Calculated properties

ilmenite zinc tin trioxide(0001) surface, 4.7 Å film
functional: LDA
E_vac − E_CBM: 4.7 eV

S3 Te1 Zn4(112̄0) surface (R3m, rhombohedral), 5.9 Å film
functional: r²SCAN
E_vac − E_CBM: 3.4 eV

Ag1 As3 Sn2(010) surface (Cc, monoclinic), 6.4 Å film
functional: HISS
E_vac − E_CBM: 5.0 eV

Hf2 O6 Ti1(001) surface (P4₂/mnm, tetragonal), 4.7 Å film
functional: HLE17
E_vac − E_CBM: 3.2 eV

Mo2 S2 Se1 Te1 (Pm, monoclinic), ultrathin sheet, 1 layer
functional: rVV10
remark: doubtful
E_vac − E_CBM: 3.9 eV

As2 Ga1 In2 Sb1(100) surface (I4̄m2, tetragonal), 8.6 Å film
functional: r²SCAN
E_vac − E_CBM: 4.0 eV

Cd3 Hg2 S3 Se2(100) surface (C2, monoclinic), 14.1 Å film
functional: LDA
E_vac − E_CBM: 5.3 eV

Ga3Al2P5 (Imm2), (100) surface, 3.9 Å film
functional: HSE06
E_vac − E_CBM: 3.5 eV

Li2 Ra1 S4 Si1(100) surface (I4̄2m, tetragonal), 16.5 Å film
functional: PBEsol
E_vac − E_CBM: 3.3 eV

As1 F2 O1 Sb1 Sr2 Ti2(100) surface (I4mm, tetragonal), 8.1 Å film
functional: HISS+SOC
remark: doubtful: this k-mesh is coarse for a metal
E_vac − E_CBM: 2.3 eV

F5 K2 Ti1(100) surface (Immm, orthorhombic), 8.0 Å film
functional: r²SCAN
E_vac − E_CBM: 1.4 eV

Ca1 Cd1 Cs2 I6, thin (101̄0)-oriented layer, about 7 Å thick, with Cl for the outermost I
functional: PBEsol
E_vac − E_CBM: 2.5 eV

Br2 K1(010) surface (C2/m, monoclinic), 7.4 Å film
functional: HSE06
E_vac − E_CBM: 3.4 eV

At4 Au2 Zn1(101) surface (I4̄2m, tetragonal), 11.4 Å film
functional: PBEsol
E_vac − E_CBM: 4.1 eV

cadmium metastannate(010) surface (P2₁/m, monoclinic), 11.4 Å film
functional: PBEsol
E_vac − E_CBM: 5.2 eV

Ir1 K1 S2(112̄0) surface (R3m, rhombohedral), 16.6 Å film
functional: PBEsol
E_vac − E_CBM: 3.0 eV